Relaxed structures from a DFT study of interstitial Cu at the Sb core of the 90° Shockley partial in GaSb (F-43m)

They can include metastable forms and reference structures, such as a clean host or a free molecule. Learned potentials proposed many of the starting structures, and made any amorphous part.

The defect in the dipole's cell (CuGa288Sb288, charge +1), relaxed in r2SCAN:
577
Lattice="21.2393 -21.3152 0.0118 23.7565 21.3152 -0.032 0 0 17.3492" pbc="T T T"
Sb 22.116 -18.203 0.013
Ga 24.592 -17.303 0.013
Sb 16.956 -14.651 0.006
Sb 24.481 -14.644 0.008
Ga 19.466 -13.757 0.01
Ga 26.948 -13.708 0.003
Sb 11.872 -11.119 0.014
Sb 19.432 -11.094 0.008
Sb 26.917 -11.065 0.001
Ga 21.941 -10.209 0.005
Sb 21.976 -7.549 0.008
Sb 29.431 -7.547 -0.005
Ga 16.974 -6.656 0
Ga 24.482 -6.656 0.004
Ga 31.923 -6.68 0.01
Ga 9.309 -6.625 0.013
Sb 9.22 -3.955 0.017
Sb 17.098 -3.991 -0.004
Sb 24.598 -3.998 0.009
Sb 31.975 -4.029 0.018
Ga 4.16 -3.102 0.016
Ga 19.647 -3.117 0.003
Ga 27.102 -3.093 -0.002
Sb 19.995 -0.467 0.003
Sb 41.46 -0.475 -0.018
Sb 27.399 -0.444 -0.002
Ga 1.258 0.456 0.04
Ga 22.505 0.452 -0.009
Sb 38.326 3.032 -0.003
Sb 22.847 3.1 0
Sb 30.393 3.087 -0.007
Sb 15.516 3.23 0
Ga 33.001 3.882 0.044
Ga 17.995 4.049 0
Ga 25.37 4.007 0
Ga 40.823 4.005 -0.019
Sb 33.072 6.584 0.013
Sb 18.069 6.682 0.002
Sb 25.497 6.667 -0.001
Ga 35.604 7.493 -0.018
Ga 20.554 7.559 -0.005
Ga 28.017 7.551 0.003
Sb 20.58 10.207 -0.004
Sb 28.062 10.216 -0.004
Ga 15.613 11.043 0.012
Ga 23.067 11.105 -0.011
Ga 30.581 11.096 0.005
Sb 15.593 13.679 0.042
Sb 23.033 13.762 -0.016
Sb 30.56 13.769 -0.009
Ga 18.072 14.554 -0.019
Ga 25.525 14.656 -0.015
Sb 25.42 17.315 -0.021
Ga 20.426 18.17 -0.017
Sb 3.792 -0.443 0.101
Ga 8.6 0.436 0.079
Ga 34.488 -3.283 0.155
Ga 14.944 0.67 0.337
Sb 35.012 -0.716 0.721
Ga 12.655 0.662 1.34
Sb 37.649 -0.694 1.937
Sb 13.228 -3.865 2.005
Sb 11.87 3.153 2.027
Sb 30.623 -11.093 2.145
Ga 13.172 -6.558 2.094
Ga 15.853 -3.052 2.145
Sb 31.038 -0.475 2.106
Ga 7.029 4.061 2.122
Ga 14.285 4.143 2.132
Sb 36.869 6.555 2.148
Ga 9.414 7.593 2.101
Sb 21.673 17.281 2.149
Ga 24.14 18.192 2.148
Sb 18.378 -18.198 2.173
Ga 20.868 -17.293 2.18
Sb 20.741 -14.64 2.175
Sb 28.182 -14.615 2.153
Ga 15.641 -13.807 2.176
Ga 23.234 -13.753 2.173
Sb 15.641 -11.116 2.169
Sb 23.193 -11.096 2.17
Ga 33.124 -10.281 2.156
Ga 10.619 -10.174 2.186
Ga 18.164 -10.216 2.179
Ga 25.683 -10.197 2.172
Sb 33.113 -7.655 2.158
Sb 10.636 -7.473 2.176
Sb 18.204 -7.541 2.187
Sb 25.712 -7.545 2.171
Ga 20.73 -6.664 2.179
Ga 28.208 -6.663 2.162
Sb 5.464 -3.965 2.193
Sb 20.854 -3.999 2.19
Sb 28.299 -4.007 2.163
Ga 38.025 -3.306 2.163
Ga 23.378 -3.098 2.176
Ga 30.794 -3.136 2.185
Ga 7.973 -3.023 2.228
Sb 16.401 -0.433 2.245
Sb 23.662 -0.443 2.187
Ga 18.892 0.439 2.206
Ga 26.186 0.471 2.155
Ga 42.567 0.474 2.165
Sb 4.591 3.106 2.171
Sb 19.146 3.094 2.171
Sb 26.605 3.112 2.171
Ga 36.915 3.842 2.156
Ga 21.64 3.994 2.172
Ga 29.172 3.989 2.179
Sb 21.764 6.652 2.166
Sb 29.277 6.658 2.173
Sb 14.347 6.756 2.167
Ga 31.827 7.503 2.193
Ga 16.847 7.551 2.169
Ga 24.261 7.559 2.167
Sb 16.857 10.185 2.177
Sb 24.308 10.22 2.163
Sb 31.863 10.199 2.172
Ga 19.338 11.073 2.167
Ga 26.812 11.117 2.163
Sb 19.305 13.719 2.165
Sb 26.794 13.782 2.158
Ga 21.779 14.627 2.157
Ga 29.303 14.682 2.163
Sb 23.817 20.854 2.168
Ga 35.599 -6.838 2.257
Sb 35.577 -4.213 2.343
Ga 5.094 0.462 2.252
Sb 34.259 3.008 2.256
Sb 7.68 -0.358 2.415
Ga 33.497 0.451 2.555
Sb 12.665 -0.38 3.87
Ga 12.075 -2.979 4.226
Sb 41.259 -0.471 4.246
Ga 38.691 0.443 4.19
Ga 10.67 4.105 4.227
Sb 22.12 -18.201 4.35
Sb 16.96 -14.655 4.339
Sb 24.471 -14.651 4.343
Ga 19.47 -13.763 4.342
Ga 26.951 -13.763 4.338
Sb 11.876 -11.114 4.349
Sb 19.439 -11.101 4.341
Sb 26.9 -11.116 4.336
Ga 14.387 -10.167 4.327
Ga 21.946 -10.216 4.34
Ga 29.384 -10.248 4.321
Sb 21.984 -7.555 4.34
Sb 29.378 -7.615 4.329
Sb 14.408 -7.472 4.302
Ga 31.879 -6.843 4.328
Ga 24.486 -6.655 4.338
Sb 31.874 -4.227 4.325
Sb 24.605 -3.998 4.337
Ga 27.109 -3.102 4.331
Sb 27.37 -0.447 4.322
Ga 29.872 0.435 4.27
Ga 1.269 0.463 4.342
Sb 15.432 3.101 4.279
Sb 22.853 3.103 4.343
Sb 38.313 3.084 4.306
Sb 8.198 3.227 4.325
Ga 17.922 3.973 4.332
Ga 25.376 4.013 4.337
Ga 40.833 3.999 4.302
Sb 18.038 6.626 4.334
Sb 10.649 6.736 4.257
Sb 25.508 6.677 4.334
Ga 20.526 7.524 4.333
Ga 35.618 7.499 4.327
Ga 13.125 7.597 4.336
Ga 28.028 7.574 4.333
Sb 13.115 10.221 4.337
Sb 20.567 10.177 4.331
Sb 28.086 10.245 4.329
Ga 23.053 11.088 4.331
Ga 30.61 11.147 4.329
Sb 23.024 13.746 4.326
Sb 30.624 13.835 4.323
Ga 18.065 14.579 4.34
Ga 25.514 14.642 4.324
Sb 25.401 17.3 4.318
Ga 20.425 18.19 4.308
Ga 24.597 -17.301 4.351
Ga 16.952 -6.615 4.354
Ga 9.392 -6.506 4.354
Sb 39.236 -4.09 4.357
Sb 17.04 -3.941 4.366
Sb 9.417 -3.793 4.357
Ga 4.131 -3.115 4.351
Ga 19.611 -3.092 4.356
Sb 3.774 -0.454 4.358
Sb 19.957 -0.442 4.439
Ga 15.146 0.428 4.395
Ga 22.495 0.453 4.389
Sb 30.417 3.062 4.357
Ga 33.041 3.895 4.44
Sb 33.079 6.592 4.39
Ga 15.624 11.015 4.357
Sb 15.613 13.639 4.387
Ga 34.295 -3.301 4.495
Ga 8.791 0.662 4.683
Sb 33.785 -0.704 4.991
Ga 11.072 0.649 5.694
Sb 31.166 -0.663 6.292
Sb 37.688 -0.51 6.402
Ga 42.497 0.451 6.43
Sb 11.82 3.14 6.377
Ga 9.422 7.578 6.445
Sb 18.352 -18.209 6.51
Ga 20.848 -17.309 6.516
Sb 20.728 -14.651 6.516
Sb 28.179 -14.607 6.523
Ga 23.224 -13.767 6.515
Ga 15.693 -13.749 6.507
Sb 15.668 -11.077 6.493
Sb 23.182 -11.108 6.513
Sb 30.626 -11.099 6.488
Ga 33.116 -10.251 6.519
Ga 10.621 -10.174 6.518
Ga 18.188 -10.2 6.508
Ga 25.672 -10.216 6.504
Sb 25.695 -7.565 6.508
Sb 33.107 -7.625 6.525
Sb 10.635 -7.477 6.52
Sb 18.227 -7.536 6.505
Ga 20.75 -6.66 6.509
Ga 28.189 -6.703 6.503
Ga 13.168 -6.56 6.492
Sb 28.253 -4.058 6.507
Sb 5.44 -3.998 6.509
Sb 20.877 -4 6.507
Sb 13.216 -3.866 6.48
Ga 30.746 -3.265 6.482
Ga 37.964 -3.176 6.489
Ga 7.938 -3.051 6.507
Ga 23.403 -3.1 6.511
Sb 23.742 -0.451 6.527
Ga 26.254 0.474 6.515
Sb 4.589 3.12 6.511
Sb 19.116 3.087 6.511
Sb 26.608 3.121 6.507
Ga 14.303 4.006 6.466
Ga 21.624 3.984 6.504
Ga 29.16 4.004 6.498
Ga 37.028 3.978 6.511
Ga 7.04 4.072 6.521
Sb 21.755 6.646 6.505
Sb 36.942 6.649 6.492
Sb 14.325 6.657 6.488
Sb 29.274 6.671 6.503
Ga 16.821 7.503 6.503
Ga 24.256 7.549 6.5
Ga 31.809 7.549 6.525
Sb 16.853 10.14 6.515
Sb 24.304 10.21 6.499
Sb 31.856 10.229 6.505
Ga 19.332 11.048 6.499
Ga 26.808 11.103 6.497
Sb 19.311 13.696 6.493
Sb 26.784 13.765 6.491
Ga 21.775 14.638 6.49
Ga 29.29 14.655 6.488
Sb 21.672 17.299 6.482
Ga 24.142 18.206 6.485
Sb 23.81 20.869 6.469
Ga 35.601 -6.816 6.551
Sb 35.57 -4.187 6.6
Ga 15.806 -3.013 6.558
Sb 7.348 -0.432 6.614
Ga 18.653 0.446 6.595
Ga 4.873 0.46 6.558
Sb 34.508 3.053 6.595
Sb 16.056 -0.351 6.743
Ga 35.245 0.473 6.831
Sb 11.068 -0.413 8.206
Sb 14.443 -7.519 8.64
Sb 39.218 -4.099 8.636
Ga 11.723 -3.009 8.554
Sb 27.55 -0.451 8.615
Sb 41.38 -0.472 8.631
Ga 30.146 0.448 8.602
Ga 38.875 0.402 8.567
Sb 30.463 3.096 8.636
Ga 10.685 4.088 8.562
Sb 10.639 6.718 8.614
Ga 18.062 14.572 8.646
Ga 20.414 18.18 8.647
Sb 22.112 -18.205 8.688
Ga 24.59 -17.305 8.689
Sb 16.961 -14.647 8.682
Sb 24.477 -14.647 8.684
Ga 19.469 -13.754 8.687
Ga 26.945 -13.714 8.679
Sb 11.879 -11.102 8.691
Sb 19.437 -11.089 8.684
Sb 26.912 -11.071 8.677
Ga 14.4 -10.199 8.667
Ga 21.946 -10.206 8.682
Ga 29.406 -10.204 8.658
Sb 29.424 -7.559 8.673
Sb 21.983 -7.544 8.685
Ga 24.492 -6.653 8.682
Ga 31.917 -6.702 8.691
Ga 9.311 -6.625 8.691
Ga 16.98 -6.65 8.677
Sb 31.965 -4.056 8.687
Sb 9.221 -3.956 8.694
Sb 17.103 -3.986 8.673
Sb 24.614 -3.991 8.684
Ga 4.162 -3.101 8.691
Ga 19.654 -3.112 8.682
Ga 27.127 -3.093 8.681
Sb 20.002 -0.462 8.681
Ga 1.25 0.454 8.701
Ga 22.516 0.451 8.671
Sb 38.336 3.041 8.663
Sb 8.262 3.113 8.661
Sb 22.847 3.101 8.674
Sb 15.514 3.231 8.677
Ga 33.064 3.921 8.705
Ga 25.37 4.009 8.672
Ga 40.829 4.006 8.66
Ga 17.992 4.051 8.679
Sb 33.089 6.611 8.674
Sb 18.067 6.683 8.681
Sb 25.497 6.669 8.672
Ga 35.622 7.516 8.66
Ga 13.126 7.562 8.653
Ga 20.551 7.56 8.673
Ga 28.018 7.552 8.671
Sb 13.117 10.192 8.663
Sb 20.58 10.207 8.673
Sb 28.063 10.217 8.669
Ga 15.619 11.011 8.676
Ga 23.066 11.108 8.666
Ga 30.581 11.099 8.679
Sb 15.604 13.638 8.692
Sb 23.033 13.765 8.66
Sb 30.561 13.771 8.667
Ga 25.525 14.658 8.66
Sb 25.421 17.317 8.653
Ga 34.471 -3.281 8.812
Sb 3.787 -0.443 8.77
Ga 8.602 0.435 8.756
Ga 14.939 0.672 9.015
Sb 34.951 -0.686 9.203
Ga 12.653 0.662 10.019
Sb 37.587 -0.672 10.611
Sb 13.228 -3.866 10.681
Sb 11.868 3.153 10.705
Sb 28.181 -14.614 10.83
Sb 15.644 -11.115 10.845
Sb 23.196 -11.095 10.848
Sb 30.619 -11.09 10.825
Ga 33.114 -10.267 10.843
Ga 28.217 -6.655 10.843
Ga 13.173 -6.558 10.771
Sb 28.319 -3.999 10.849
Ga 37.996 -3.286 10.818
Ga 15.853 -3.051 10.82
Sb 23.724 -0.444 10.837
Ga 26.278 0.458 10.791
Ga 42.548 0.467 10.799
Sb 4.59 3.106 10.847
Sb 19.145 3.097 10.848
Sb 26.623 3.108 10.827
Ga 36.915 3.84 10.819
Ga 21.641 3.996 10.845
Ga 29.189 3.974 10.828
Ga 7.028 4.061 10.798
Ga 14.283 4.143 10.81
Sb 29.285 6.648 10.83
Sb 36.874 6.553 10.823
Sb 21.764 6.653 10.841
Sb 14.347 6.756 10.846
Ga 9.412 7.595 10.78
Ga 16.846 7.554 10.849
Ga 24.261 7.56 10.84
Sb 24.308 10.221 10.837
Sb 31.864 10.201 10.844
Ga 19.334 11.081 10.838
Ga 26.812 11.116 10.836
Sb 19.298 13.728 10.83
Sb 26.793 13.782 10.832
Ga 21.773 14.633 10.828
Ga 29.302 14.681 10.839
Sb 21.665 17.287 10.814
Ga 24.134 18.193 10.816
Sb 23.804 20.854 10.822
Sb 18.374 -18.201 10.85
Ga 20.863 -17.294 10.857
Sb 20.74 -14.64 10.853
Ga 15.642 -13.806 10.851
Ga 23.233 -13.752 10.85
Ga 10.622 -10.175 10.866
Ga 18.166 -10.213 10.855
Ga 25.686 -10.194 10.85
Sb 33.105 -7.639 10.854
Sb 10.636 -7.474 10.855
Sb 18.209 -7.538 10.862
Sb 25.72 -7.541 10.85
Ga 35.61 -6.883 10.888
Ga 20.737 -6.66 10.855
Sb 5.463 -3.966 10.868
Sb 20.868 -3.995 10.864
Ga 23.398 -3.095 10.853
Ga 30.821 -3.132 10.864
Ga 7.972 -3.023 10.904
Sb 31.113 -0.479 10.867
Sb 16.4 -0.433 10.919
Ga 18.891 0.441 10.879
Ga 5.089 0.462 10.924
Sb 34.267 3.008 10.905
Ga 31.83 7.505 10.859
Sb 16.855 10.187 10.857
Sb 35.588 -4.282 10.955
Sb 7.677 -0.358 11.089
Ga 33.577 0.43 11.149
Sb 12.665 -0.381 12.547
Ga 38.747 0.422 12.802
Ga 12.074 -2.98 12.901
Sb 41.314 -0.462 12.927
Ga 10.67 4.108 12.904
Sb 10.65 6.74 12.933
Sb 22.121 -18.199 13.024
Ga 24.599 -17.296 13.026
Sb 16.953 -14.668 13.015
Sb 24.477 -14.643 13.019
Ga 19.463 -13.768 13.019
Ga 26.957 -13.748 13.014
Sb 11.877 -11.128 13.028
Sb 19.437 -11.105 13.017
Sb 26.914 -11.097 13.014
Ga 14.384 -10.175 13.004
Ga 21.945 -10.216 13.017
Ga 29.398 -10.211 12.999
Sb 21.988 -7.555 13.017
Sb 29.411 -7.57 13.012
Sb 14.407 -7.478 12.978
Ga 24.491 -6.652 13.016
Ga 31.903 -6.729 13.02
Ga 16.951 -6.617 13.028
Ga 9.391 -6.507 13.03
Sb 31.935 -4.094 13.037
Sb 39.233 -4.077 13.01
Sb 24.621 -3.996 13.016
Sb 17.043 -3.942 13.039
Sb 9.415 -3.794 13.033
Ga 4.126 -3.115 13.024
Ga 19.614 -3.093 13.026
Ga 27.129 -3.097 13.022
Sb 3.766 -0.453 13.027
Sb 27.395 -0.446 12.994
Ga 22.518 0.449 13.035
Ga 29.901 0.437 13.035
Ga 1.258 0.463 13.003
Sb 15.434 3.1 12.954
Sb 22.861 3.101 13.009
Sb 30.397 3.072 13.023
Sb 38.292 3.053 12.976
Sb 8.198 3.229 13
Ga 17.922 3.978 13.009
Ga 25.387 4.004 13.001
Ga 40.812 3.985 12.981
Sb 18.037 6.632 13.014
Sb 25.512 6.67 13.002
Ga 20.527 7.527 13.007
Ga 35.616 7.48 13.006
Ga 13.125 7.603 13.012
Ga 28.034 7.564 12.998
Sb 13.117 10.228 13.013
Sb 20.565 10.181 13.002
Sb 28.087 10.237 12.999
Ga 15.624 11.032 13.036
Ga 23.051 11.09 13.005
Ga 30.61 11.141 13.006
Sb 23.019 13.749 12.998
Sb 30.623 13.831 12.999
Ga 18.062 14.592 13.005
Ga 25.51 14.642 12.997
Sb 25.395 17.301 12.989
Ga 20.429 18.198 12.978
Ga 34.395 -3.246 13.077
Sb 34.988 -0.704 13.056
Sb 19.973 -0.444 13.099
Ga 15.147 0.428 13.069
Ga 33.004 3.895 13.068
Sb 33.072 6.593 13.059
Sb 15.607 13.658 13.059
Ga 8.789 0.663 13.357
Ga 11.07 0.649 14.368
Cu 33.384 0.502 14.671
Sb 37.916 -0.529 15.117
Ga 42.536 0.455 15.11
Sb 11.82 3.139 15.05
Ga 14.304 4.005 15.139
Ga 9.425 7.589 15.119
Sb 18.352 -18.211 15.186
Ga 20.848 -17.306 15.191
Sb 20.732 -14.648 15.19
Sb 28.183 -14.601 15.197
Ga 15.657 -13.795 15.181
Ga 23.229 -13.759 15.189
Sb 15.65 -11.11 15.168
Sb 23.191 -11.099 15.187
Sb 30.632 -11.086 15.161
Ga 10.62 -10.181 15.193
Ga 18.171 -10.219 15.182
Ga 25.682 -10.196 15.178
Ga 33.119 -10.227 15.189
Sb 18.217 -7.55 15.178
Sb 33.119 -7.596 15.195
Sb 10.634 -7.482 15.194
Sb 25.716 -7.542 15.185
Ga 35.61 -6.775 15.235
Ga 20.741 -6.668 15.181
Ga 28.211 -6.651 15.181
Ga 13.166 -6.564 15.166
Sb 5.436 -3.999 15.182
Sb 20.871 -4.007 15.179
Sb 28.32 -4 15.195
Sb 13.216 -3.869 15.153
Ga 38 -3.206 15.178
Ga 23.397 -3.105 15.181
Ga 30.806 -3.085 15.188
Ga 7.934 -3.05 15.181
Ga 15.807 -3.014 15.23
Sb 23.724 -0.454 15.19
Sb 31.154 -0.468 15.156
Ga 4.865 0.461 15.23
Ga 26.229 0.472 15.173
Sb 4.59 3.123 15.185
Sb 19.121 3.085 15.182
Sb 26.603 3.117 15.18
Ga 36.942 3.859 15.176
Ga 21.631 3.981 15.173
Ga 29.152 4.012 15.177
Ga 7.041 4.077 15.195
Sb 21.758 6.644 15.175
Sb 36.902 6.566 15.173
Sb 14.328 6.656 15.159
Sb 29.268 6.674 15.179
Ga 16.819 7.518 15.182
Ga 24.261 7.544 15.171
Ga 31.807 7.537 15.205
Sb 16.848 10.159 15.198
Sb 24.304 10.206 15.17
Sb 31.855 10.221 15.182
Ga 19.331 11.052 15.171
Ga 26.809 11.097 15.168
Sb 19.307 13.698 15.161
Sb 26.782 13.762 15.163
Ga 21.772 14.637 15.165
Ga 29.288 14.653 15.162
Sb 21.668 17.297 15.154
Ga 24.141 18.204 15.16
Sb 23.835 20.87 15.151
Sb 35.576 -4.145 15.258
Sb 7.342 -0.432 15.287
Ga 18.663 0.444 15.259
Sb 34.354 2.938 15.265
Sb 16.063 -0.353 15.413
Ga 35.49 0.31 15.636
Sb 11.067 -0.413 16.878
Ga 11.722 -3.01 17.226
Ga 10.686 4.09 17.234
Ga 14.392 -10.21 17.339
Ga 29.41 -10.194 17.33
Sb 14.438 -7.528 17.312
Sb 39.235 -4.124 17.327
Ga 38.991 0.429 17.306
Ga 29.915 0.461 17.261
Sb 8.263 3.115 17.334
Sb 10.642 6.719 17.285
Ga 13.129 7.562 17.322
Sb 13.122 10.192 17.326
